Computed values

[r²SCAN+rVV10] film of TaC(100) on As2S3(010) (remark: this method failed a lab check: work of separation): W_sep = 0.805 J/m2
[r²SCAN+rVV10 with HSE06 band edges] AlInN2(010) [wurtzite (10-10)] covered by Hf(0001) (remark: this method failed a lab check: a barrier's change between two metals on one substrate): ΦBn = 0.740 eV, ΦBp = 1.78 eV
[r²SCAN+rVV10] P4mm PbTiO3(100) on Fd-3m ZnAl2O4(100): closest atomic contact across the interface = 1.84 Å, interface dipole potential = -1.63 eV
[r²SCAN+rVV10] film of LiB3O5(100) on InSe(0001) (P6_3/mmc): W_sep = 0.172 J/m2, closest atomic contact across the interface = 2.75 Å, interface dipole potential = -0.108 eV
[r²SCAN+rVV10] film of BaSiO3(001) on CuGaS2(103): W_sep = 0.775 J/m2, closest atomic contact across the interface = 1.91 Å, interface dipole potential = -2.87 eV
[r²SCAN+rVV10] InOBr on phosphorene: interlayer binding energy = 12.4 meV Å⁻², d_interlayer = 3.52 Å, interface dipole energy = -0.0489 eV
[r²SCAN+rVV10] P-3m1 SrMg2As2(0001) on I-42d CuGaS2(110): W_sep = 0.833 J/m2, closest atomic contact across the interface = 2.37 Å, interface dipole potential = -1.73 eV
[HSE06 with spin–orbit coupling] Ge/Si0.5Ge0.5 on Ge(110): electron barrier from the first layer into the second layer = -0.137 eV, hole barrier from the first layer into the second layer = 0.314 eV, calculated band gap of the first layer = 0.716 eV, calculated band gap of the second layer = 0.893 eV
[r²SCAN+rVV10] orthorhombic Y2Sn [Pnma]: adhesion energy per unit area on Mg(0001) calculated with r2SCAN+rVV10 = 1.60 J/m2, ratio of work of adhesion to work of cohesion for the interface with Mg(0001) (DFT, r2SCAN+rVV10) = 1.131
[r²SCAN+rVV10] two-layer AgAlP2Se6: layer-breathing force constant per unit area (Kz) = 47.9 GPa/nm, interlayer shear stiffness = 10.4 GPa/nm, interlayer gap between outermost atomic planes = 3.35 Å
[r²SCAN+rVV10] Ni(111)–Bi2O3(−101) (bismite type) interface: vertical distance across the interface = 2.06 Å
[r²SCAN+rVV10 with HSE06 band edges] bilayer with CaI2 on top of ZrSe2 (remark: this method failed a lab check: barrier for holes): hole barrier from the bottom layer into the top layer = 1.12 eV
[r²SCAN+rVV10 with HSE06 band edges] ZnGa2O4(100) covered by NbRh3(100) (remark: this method failed a lab check: a barrier's change between two metals on one substrate): ΦBn = 0.701 eV, ΦBp = 3.72 eV
[r²SCAN+rVV10] film of PrOI(001) on hexagonal Si3N4(10-10): W_sep = 0.357 J/m2, closest atomic contact across the interface = 2.87 Å, interface dipole potential = -1.33 eV
[r²SCAN+rVV10] Fdd2 Ba3P4(010) on P21/c La2SiO5(10-1): W_sep = 0.745 J/m2, closest atomic contact across the interface = 2.50 Å, interface dipole potential = -0.207 eV
[r²SCAN+rVV10 with HSE06 band edges] bilayer with GeSe on top of GaTe (remark: this method failed a lab check: barrier for holes): hole barrier from the bottom layer into the top layer = -0.692 eV